Calculated properties

Q: What does LDA give for InMgCa (1 0 0) [P4/nmm, no. 129] (17.8 Å thick) (remark: doubtful)?
A: The density of electronic states g(E) within roughly 0.2 eV on either side of the Fermi level is 0.561 states/eV per atom.